Calculations on a metal–ferroelectric–metal stack (P4mm PbZr₀.₅Ti₀.₅O₃ (001) film, IrO₂ (101) electrodes with O termination, short-circuited) (11 cation planes thick, ending in PbO, ordered alloy, rutile IrO2 strained to fit the film, single domain, planes counted from the interface that the polarization points away from) with r2SCAN+rVV10 (remark: not checked against measurements; the electrode is strained by up to 5.9%; an interface reacted) yield an out-of-plane polar cation–anion displacement in cation layer 1 of 0.57 angstrom, an out-of-plane polar cation–anion displacement in cation layer 2 of 0.32 angstrom, an out-of-plane polar cation–anion displacement in cation layer 3 of 0.46 angstrom, an out-of-plane polar cation–anion displacement in cation layer 4 of 0.34 angstrom, an out-of-plane polar cation–anion displacement in cation layer 5 of 0.45 angstrom and an out-of-plane polar cation–anion displacement in cation layer 6 of 0.34 angstrom.
With r2SCAN+rVV10, we obtain for ferroelectric orthorhombic (Pca2_1) Hf₀.₅Zr₀.₅O₂(111) sandwiched between short-circuited Ir(111) electrodes (6 cation planes thick, ordered alloy, fcc Ir strained to fit the film, abrupt single-domain model, polarization counted from cubic fluorite, with 1/2 F added for each outermost cation at its top interface, polarized away from the top interface, planes counted from the interface that the polarization points away from) (remark: not checked against measurements) an out-of-plane polar cation–anion displacement in cation layer 1 of 0.38 angstrom, an out-of-plane polar cation–anion displacement in cation layer 2 of 0.16 angstrom, an out-of-plane polar cation–anion displacement in cation layer 3 of 0.16 angstrom, an out-of-plane polar cation–anion displacement in cation layer 4 of 0.17 angstrom, an out-of-plane polar cation–anion displacement in cation layer 5 of 0.16 angstrom and an out-of-plane polar cation–anion displacement in cation layer 6 of 0.22 angstrom.